Calculated properties

Within r2SCAN meta-GGA, V solute in Si3 Ti5 (P6_3/mcm) (chemical potentials bounded by the elemental phases or spontaneous vacancy formation, competing compounds not considered) (remark: this method missed its lab check) is found to have an activation energy for Ti-vacancy-mediated diffusion at equilibrium under Ti-rich conditions, referenced to the most stable site of 6.02 eV and an equilibrium E_a for Ti-vacancy-assisted diffusion from the ground-state site, Si-rich of 4.71 eV.